Simulation summary

Zr2Nb2C3 (C2/m), anion: C / r2SCAN+rVV10 / energy change on hydrolysis to give CH4: -2.83 eV per H₂O